## gaseous SiH3(NCO)⁺, doublet, cation of: (isocyanato)silane
ωB97X-D3(BJ) results
length of the shortest bond between central Si and ligand H: 1.467 Å
maximum Si–H distance (central atom to ligand): 1.492 Å
Si-N internuclear distance: 1.799 Å
θ_min(H–Si–H): 115 deg
θ_max(H–Si–H): 119 deg
smallest hydrogen–silicon–nitrogen angle: 93 deg

## vacancy of O at the head-to-tail 90° domain wall on (011) in polar orthorhombic (Pca21) HfO2, a twin that exchanges b and c, by the operation (a,c,b), charge 0, defect at (0.25, 0.75, 0.75) of the non-polar parent's cell, 3-fold O site, one defect per 74 Å² of wall, wall moving with oxygen staying in its cation tetrahedron
HSE06 on r2SCAN+rVV10 geometries results
remark: not checked against measurements; the wall slides freely from some places
overall DW propagation barrier across the defect site (easier direction): 0.313 eV
overall activation energy for the domain wall to cross the defect, harder direction: 0.313 eV

## otherwise hydrogen-terminated Ge(001) 2x1 surface, reaction GeH4(g) → GeH3* + H* (dissociative adsorption; GeH3 goes to the Ge atom and H to the Sn atom) at the two atoms of one dimer (bare Ge and bare Sn), 2.56 nm² surface cell
r2SCAN+rVV10 results
remark: not checked against measurements
energy of adsorption before reaction, with negative values for bound states: -0.39 eV
reaction energy relative to the separated reactants, product at the best site found: -1.56 eV

## AlN(0001) surface with 3/4 ML NH2 and 1/4 ML NH3 atop Al, after substitution of Cl for 6.0 NH2 per nm², 1.00 nm² surface cell
r2SCAN+rVV10 results
remark: a rebuilt layer, which a real surface needn't reach; the polar slab has an unscreened field
shift of the vacuum level from the unmodified surface, relative to the potential deep in the slab: 2.15 eV

## the gas-phase dissociation Zr(MeCp)2(OMe) → Zr(MeCp)(OMe) + MeCp
ωB97M-V//ωB97X-D3(BJ) results
remark: not checked against measurements
BDE at 0 K: 4.50 eV

## second intermediate in the aqueous cleavage of the Sn-O bond of Sn(CH3)(OH)2-OSn(OH)2CH3 (a cluster model of a tin-oxo resist) by H2O2 (keeping its O-O bond), 3 further explicit waters, etchant at 1 mol/L, a path on which the metal first binds the new group; at this point: with the bond whole and a new group other than water on the metal
ωB97M-V/SMD//B3LYP-D4 results
Wiberg bond order (WBO) of the tin–oxygen bond to the leaving group: 0.44
net atomic charge of the tin centre from intrinsic atomic orbitals: 1.84 e
IAO atomic charge on the departing O atom: -0.85 e

## Zr substituting for one Al atom at a depth of 4.4 Å in Al/Ir-terminated IrAl(110)
rev-vdW-DF2 results
height h of Zr above the top atoms of the bare surface: -4.32 Å
deviation of the zirconium atom from the regular lattice position: 0.08 Å
shortest Zr–Ir distance: 2.64 Å
shortest Zr–Al distance: 2.99 Å
Bader charge of the zirconium atom: 1.63 e
maximum host-atom displacement: 0.17 Å

## CH2 adsorbed on Al/Sc-terminated Al3Sc(111)
optB88-vdW//rev-vdW-DF2 results
remark: the same calculation in rev-vdW-DF2 missed its lab check
formation energy referenced to gas-phase CH4 and H2: 0.36 eV

## perovskite BaTiO3 with 2 substitutional Ga_Ti and 1 V_O in 8 formula units, most stable configuration found, fully relaxed, P4mm symmetry, pseudocubic a ≤ b ≤ c
DFT-LDA results
remark: not checked against measurements; includes local shifts around the defects
mean polar off-centring of titanium along the a axis: 0.000 Å
mean Ti polar displacement along the b axis: 0.000 Å
average polar displacement of Ti along c: 0.115 Å

## (Li, B)-codoped w-ZnO with Li on 4.17% and B on 4.17% of cation sites, σ = 0, monodomain, single SQS configuration, Zn44Li2B2O48
DFT-LDA results
remark: the same calculation in r2SCAN+rVV10 missed its lab check
piezoelectric coefficient d33: 10.8 pm/V
piezoelectric coefficient d31: -5.5 pm/V
piezoelectric coefficient d15: -13.0 pm/V
effective d33,f of a film clamped by its substrate, along c: 5.37 pm/V

## aqueous reaction H3PO4 + Ga(OH)2(OGaF(OH)(H2O))(H2O) → P(O)(OH)2(OGaF(OH)(H2O)) + Ga(OH)3(H2O), undissociated species, c = 1 mol/L, pure H2O as implicit solvent only
ωB97M-V/C-PCM//B3LYP-D4 results
remark: checked against only a few measurements
reaction Gibbs energy Δ_rG at 25 °C: 5.3 kJ/mol

## O-vacancy defect near the interface between SiO2 and Si(110), 0.6 Å from interface 2 in a-SiO2, coordinated by 2 Si
HISS results
remark: one site in one model; a metastable level in HSE06; not converged with the cell's size; the same calculation in HSE06 missed its lab check
+2/+1 trap level above the silicon valence band edge: 0.01 eV

## Si, point defect Re_Si, lowest-energy configuration for each charge state
r²SCAN results
E(0/1-) - E_VBM: 0.20 eV
rate of change with pressure of E_T − E_V for the (0/-1) level: -9 meV/GPa
shift per unit pressure of the (0/-1) trap depth measured from the conduction band edge, E_C − E_T: -9 meV/GPa
experiment: Si (Fd-3m): defect level below the conduction band = 0.07 eV (single crystal, for Re, acceptor, DLTS)

## α-cristobalite SiO2(101) with 4.9 Si-H per nm², etch step (*O)3SiH + H2O(g) → (*O)3Si(OH) + H2(g) (H2O replacing H), 1.63 nm² cell
rev-vdW-DF2//r2SCAN+rVV10 results
remark: not checked against measurements
energy change on adsorption of the intact reactant (negative if bound): -0.23 eV
energy of reaction for infinitely separated reactants and products: -0.98 eV
reaction energy from separated reactants to adsorbed products: -1.04 eV
energy required to desorb the volatile reaction product: 0.06 eV

## HfSiO4 in I41/amd, Si on Hf's site next to a vacancy of O, charge +2, Cs symmetry
r²SCAN results
average Si–O bond length (6 bonds of the defect Si, 96-site supercell): 1.874 Å
total spin magnetic moment: 0 μB

## hexagonal MoSi2(10-11) slab with a layer of O adatoms on its Si-terminated surface, surface cell area 1.07 nm²
rev-vdW-DF2 results
remark: not checked against measurements; lies above a mixture of thinner and denser layers in rev-vdW-DF2
integral formation energy per adsorbate at 3.7 nm⁻², referred to gaseous O2: -3.54 eV
integral formation energy per adsorbate at 9.4 nm⁻², referred to gaseous O2: -3.65 eV

## adsorbate-free GaP(110), reaction As (adatom) + P (top layer) → As (top layer) + P (adatom) (an adatom's exchange into the top layer), 1.25 nm² surface cell
rev-vdW-DF2//r2SCAN+rVV10 results
remark: not checked against measurements; a lower path may exist
energy barrier: 1.10 eV
backward reaction barrier: 0.67 eV

## amorphous mixed oxide of indium, gallium and zinc in the atomic proportions 2:1:3, O atom (neighbours Ga at 1.79 Å (which has 4 O), In at 2.13 Å (5 O), In at 2.17 Å (4 O); 2.68 Å from the defect) at an O vacancy (charge 0; the missing O was bonded to 1 In, 2 Ga and 1 Zn; nearest metals Ga at 1.5 Å, In at 1.9 Å, Zn at 2.0 Å, Ga at 2.4 Å and In at 3.2 Å)
LAK ΔSCF on r2SCAN geometries results
remark: not checked against measurements; a learned potential made the glass
O 1s core-level binding energy shift relative to the O average in the defect-free film: -0.33 eV

## reaction NH* → H* + N* on Si-terminated TiSi(210) (axes b < c < a)
RPBE//rev-vdW-DF2 results
energy barrier for the surface reaction from the adsorbed initial state: 1.56 eV

## gas-phase reaction RuO4 + HOSiH2OSiH2OH → RuO3(OSiH2OSiH2OH)(OH), path: proton relay through the neighboring OH; second reactant: a molecular model of a pair of neighbouring silanols; surface modeled: silica
CCSD(T)//ωB97X-D3(BJ) results
remark: not checked against measurements; the direct proton transfer may be lower
enthalpy of activation at 298 K (singlet pathway, from separated reactants): 120.0 kJ/mol

## amorphous SiO2 with one OH group to six Si (modelled as Si36O75H6), one Ar atom, at one cell's lowest site, centred 3.19 Å from the nearest atom of the undisturbed glass, closest contact Ar to O 3.23 Å, at rest
r2SCAN+rVV10 results
remark: the glass is a bond-switching model
ω_harm of the guest (highest mode, fixed host): 100 cm^-1
2nd largest harmonic wavenumber of the guest species with the host immobilized: 80 cm^-1
rigid-host harmonic frequency ω of guest mode 3 (in descending order of frequency): 30 cm^-1

## uncovered (111) face of rhodium, C atom (bonded to 3 H and Si; C-Si 1.86 Å; one of 5 alike) of intact adsorbed SiMe3(NHSiMe3), surface coverage 1.01 nm⁻²
r2SCAN on r2SCAN+rVV10 geometries results
remark: at best metastable, as a reacted form is lower
ground-state Bader charge of C: -0.72 e
Bader charge on C in the core-hole state, including the charge of the hole: -1.42 e
ΔN_Bader of the adsorbate (core-hole state minus ground state, overestimates charge transfer): 0.35
initial-state C 1s CLS range over like atoms (max − min): 0.19 eV

## Nb4BaO6 in P4/mmm, r2SCAN-optimized geometry
r²SCAN results
Sharvin conductance per unit area through the (001) plane: 0.252 ×10¹⁵ S/m²
Sharvin conductance per unit area through the (100) plane: 0.329 ×10¹⁵ S/m²
Sharvin conductance per unit area through the (110) plane: 0.284 ×10¹⁵ S/m²
Sharvin conductance per unit area through the (101) plane: 0.331 ×10¹⁵ S/m²
Sharvin conductance per unit area through the (111) plane: 0.304 ×10¹⁵ S/m²

## subsurface interstitial F under the Cu(111) surface, 2.0 F atoms/nm², most stable site 2.15 to 4.3 Å deep
RPBE on rescaled rev-vdW-DF2 geometries results
remark: the same calculation in rev-vdW-DF2 missed its lab check on pure metals
reaction energy for HF(g) → F(absorbed) + ½ H2(g) (negative if exothermic): 2.95 eV
relative energy vs. surface F: 3.01 eV